Within r2SCAN meta-GGA, Ba₃Au₂Al₇ in R3̄m, rhombohedral is found to have a Bader partial charge averaged over Ba sites of 1.07 e, a Bader partial charge averaged over Au sites of -2.13 e and a Bader partial charge averaged over Al sites of 0.15 e.

YbCuSb₂ in P4/nmm, tetragonal was studied in r2SCAN meta-GGA, where its Bader partial charge averaged over Yb sites equals 1.43 e, its Bader partial charge averaged over Cu sites equals -0.15 e and its Bader partial charge averaged over Sb sites equals -0.64 e.

ScNiAs2 in P4/nmm was studied in r2SCAN meta-GGA, where its Bader partial charge averaged over Sc sites equals 1.61 e, its Bader partial charge averaged over Ni sites equals -0.08 e and its Bader partial charge averaged over As sites equals -0.77 e.

K₂UPuSe₄ in P2/m, monoclinic was studied in r²SCAN+rVV10, where its Bader partial charge averaged over K sites equals 0.80 e, its Bader partial charge averaged over U sites equals 1.87 e, its Bader partial charge averaged over Pu sites equals 1.69 e and its Bader partial charge averaged over Se sites equals -1.29 e.

Within r2SCAN meta-GGA, Ta₃Nb₄Ru in P4/mmm, tetragonal is found to have a Bader partial charge averaged over Ta sites of -0.06 e, a Bader partial charge averaged over Nb sites of 0.35 e and a Bader partial charge averaged over Ru sites of -1.21 e.

La₁₁In₉Al₄ in Cmmm, orthorhombic was studied in r2SCAN meta-GGA, where its Bader partial charge averaged over La sites equals 1.15 e, its Bader partial charge averaged over In sites equals -1.09 e and its Bader partial charge averaged over Al sites equals -0.70 e.

Mn₂PdCuSb₂ in R3m, rhombohedral was studied in r2SCAN meta-GGA, where its Bader partial charge averaged over Mn sites equals 0.89 e, its Bader partial charge averaged over Pd sites equals -0.91 e, its Bader partial charge averaged over Cu sites equals -0.39 e and its Bader partial charge averaged over Sb sites equals -0.24 e.

Within r2SCAN meta-GGA, MgPdZnGa₂ in P2₁/m, monoclinic is found to have a Bader partial charge averaged over Mg sites of 1.59 e, a Bader partial charge averaged over Pd sites of -1.19 e, a Bader partial charge averaged over Zn sites of -0.45 e and a Bader partial charge averaged over Ga sites of 0.03 e.